First-principles data

Formula, Space group, Method, Remark, Result
Cu3Ru4O12, Im-3, r2SCAN, -, volume per atom 10.4 A^3/atom
CsLuCdTe3, Cmcm, r2SCAN+rVV10, -, bulk/shear modulus ratio 1.49; longitudinal wave velocity 2.65 km s⁻¹; speed of sound (transverse waves) 1.58 km s⁻¹; mean sound speed 1.75 km s⁻¹; Debye temperature θD 158 K; minimal lattice thermal conductivity (k_min) 0.30 W/(m·K)
InSiSe, R-3m, r2SCAN+rVV10, -, average net Bader charge per In atom 0.85 e; average net Bader charge per Si atom -0.08 e; average net Bader charge per Se atom -0.76 e
V2O5, Cmcm, r2SCAN+rVV10, elastically unstable, second-order elastic constant C11 215 GPa; second-order elastic constant C12 12.9 GPa; second-order elastic constant C13 113 GPa; second-order elastic constant C22 26.1 GPa; second-order elastic constant C23 6.6 GPa; second-order elastic constant C33 169 GPa
CuPO3F·2H2O, P21/c, r2SCAN+U+rVV10, -, Cu 3d PDOS per atom integrated over occupied states 9.2; occupied Cu 3d band center relative to the valence band maximum -2.99 eV; H 1s PDOS per atom integrated over occupied states 0.4; occupied H 1s band center relative to the valence band maximum -7.00 eV; P 3p PDOS per atom integrated over occupied states 1.0; occupied P 3p band center relative to the valence band maximum -5.39 eV
Sc2ZrFeCu2Al3, Amm2, r2SCAN, -, volume per atom 16.6 A^3/atom
YIrSbO, P4/nmm, r2SCAN, -, volume per atom 18.4 A^3/atom
YAlH6, R-3m, r2SCAN, -, average net Bader charge per Y atom 2.02 e; average net Bader charge per Al atom 2.37 e; average net Bader charge per H atom -0.73 e
Zr2At3Br3, P-62m, HSE06, -, calculated electronic band gap 0.79 eV
SrMo3(BO3)4, P1, r2SCAN+U, -, average Bader volume of Sr 16.4 Å3; average Bader volume of Mo 12.0 Å3; average Bader volume of B 1.5 Å3; average Bader volume of O 13.8 Å3
Y3Mg2RuIr2Zn, Amm2, r2SCAN, -, C_abs/V of a small sphere in water (400–700 nm) 13 μm²/μm³; C_abs/V of a small sphere in water (700–1350 nm) 4.3 μm²/μm³
Er3Ir4Ge13, Pm-3n, r2SCAN, -, Fermi-level DOS projected onto Er 5d orbitals (per eV per Er atom) 0.32; Fermi-level DOS projected onto Ir 5d orbitals (per eV per Ir atom) 0.23; Fermi-level DOS projected onto Ge 4s orbitals (per eV per Ge atom) 0.046; Fermi-level DOS projected onto Ge 4p orbitals (per eV per Ge atom) 0.29
TaNbPt2Ga2, Pm, r2SCAN, -, average Bader volume of Ta 14.8 Å3; average Bader volume of Nb 14.6 Å3; average Bader volume of Pt 24.7 Å3; average Bader volume of Ga 15.2 Å3
CsNaNpCl6, P-31c, HSE06, -, "calculated smallest direct band-gap energy Eg,dir 3.76 eV"
PbZrO3, R-3c, r2SCAN shifted to the HSE06 gap, -, direct-transition absorption onset at α = 1 × 10⁴ cm⁻¹ 3.79 eV; calculated onset energy in excess of the band gap Eg 0.01 eV; direct-transition absorption onset at α = 10 × 10⁴ cm⁻¹ 4.24 eV; coefficient of direct absorption for 589 nm light 0.00 per μm; limiting efficiency of a 0.5-micrometre-thick solar cell based on the direct absorption spectrum 0.3 %
La2O2(CO3), Ama2, r2SCAN, -, bulk modulus K 115 GPa
PdBiSb, P21/m, r2SCAN+rVV10, -, spectral extent of optical hyperbolicity 0.00 eV; mean imaginary part of the interband dielectric function from 800 to 2500 nm 41
RaCrS3, P63/mmc, r2SCAN, -, principal EFG component Vzz at the Ra site 17.8 ×10²¹ V/m²; electric field gradient asymmetry η at the radium nucleus 0.00; principal EFG component Vzz at the Cr site 1.89 ×10²¹ V/m²; electric field gradient asymmetry η at the chromium nucleus 0.00; Cr quadrupolar coupling constant CQ (absolute value) 6.87 MHz; highest Cr NQR frequency 3.44 MHz
AlBr2Cl, Amm2, r2SCAN+rVV10, -, energy above the convex hull 56 meV per atom; cohesive energy Ec 3.40 eV atom⁻¹; ρ_calc 3.43 g/cm3
MgZn4Ga, F-43m, r2SCAN, -, Im ε_inter at ħω = 0.5 eV 133; Im ε_inter at ħω = 0.75 eV 160; Im ε_inter at ħω = 1 eV 96; Im ε_inter at ħω = 1.25 eV 67; Im ε_inter at ħω = 1.5 eV 45; Im ε_inter at ħω = 2 eV 19
Ag4InGa2, P1, r2SCAN, -, distance between the nearest silver and gallium atoms 2.63 Å; distance between the nearest indium and gallium atoms 2.79 Å; distance between the nearest silver and indium atoms 2.83 Å
LaMg9Ag3, C2/m, r2SCAN, -, La 5d PDOS per atom integrated over occupied states 3.2; DOS-weighted average of E − EF over occupied La 5d states -1.16 eV; La 4f PDOS per atom integrated over occupied states 0.1; DOS-weighted average of E − EF over occupied La 4f states -0.94 eV; Ag 4d PDOS per atom integrated over occupied states 9.9; DOS-weighted average of E − EF over occupied Ag 4d states -5.19 eV
Ba5SrAu3, P2/m, r2SCAN, -, average net Bader charge per Ba atom 0.96 e; average net Bader charge per Sr atom 0.99 e; average net Bader charge per Au atom -1.93 e
Pd9Cu2Sb, P4/mmm, r2SCAN, -, Pd 4d PDOS per atom integrated over occupied states 9.4; DOS-weighted average of E − EF over occupied Pd 4d states -2.71 eV; Cu 3d PDOS per atom integrated over occupied states 9.8; DOS-weighted average of E − EF over occupied Cu 3d states -2.09 eV; Sb 5s PDOS per atom integrated over occupied states 1.6; DOS-weighted average of E − EF over occupied Sb 5s states -9.97 eV
Rh5Be7, Immm, r2SCAN, -, Im ε_inter at ħω = 3 eV 15; Im ε_inter at ħω = 5 eV 6.2
Y3MoB7, Cmcm, r2SCAN, -, Y 4d PDOS per atom integrated over occupied states 2.0; DOS-weighted average of E − EF over occupied Y 4d states -2.94 eV; Mo 4d PDOS per atom integrated over occupied states 4.9; DOS-weighted average of E − EF over occupied Mo 4d states -3.22 eV; B 2p PDOS per atom integrated over occupied states 2.4; DOS-weighted average of E − EF over occupied B 2p states -3.61 eV
Ni5Ge, Cmmm, r2SCAN, -, magnetization 0.38 T; spin polarisation P(EF) -55 %
SrPd6Al12, R-3m, r2SCAN, -, Im ε_inter at ħω = 0.5 eV 56; Im ε_inter at ħω = 0.75 eV 50; Im ε_inter at ħω = 1 eV 42; Im ε_inter at ħω = 1.25 eV 32; Im ε_inter at ħω = 1.5 eV 32; Im ε_inter at ħω = 2 eV 29
C8H11Cl2O2PPd, P-1, r2SCAN+rVV10, -, CBM effective mass 21.00 m0
Zn2PI, I-42d, r2SCAN+rVV10 shifted to the HSE06 gap, -, direct-transition absorption onset at α = 1 × 10⁴ cm⁻¹ 2.95 eV; calculated onset energy in excess of the band gap Eg 0.05 eV; direct-transition absorption onset at α = 10 × 10⁴ cm⁻¹ 3.78 eV; coefficient of direct absorption for 589 nm light 0.00 per μm; limiting efficiency of a 0.5-micrometre-thick solar cell based on the direct absorption spectrum 5.0 %
BaLaAuSi3, Fmmm, r2SCAN, -, electronic density of states at the Fermi level N(EF) 0.53 per eV per atom
ScMgRuPt, F-43m, r2SCAN, -, Sc 3d PDOS per atom integrated over occupied states 1.9; DOS-weighted average of E − EF over occupied Sc 3d states -2.40 eV; Ru 4d PDOS per atom integrated over occupied states 7.8; DOS-weighted average of E − EF over occupied Ru 4d states -1.44 eV; Pt 5d PDOS per atom integrated over occupied states 9.1; DOS-weighted average of E − EF over occupied Pt 5d states -3.57 eV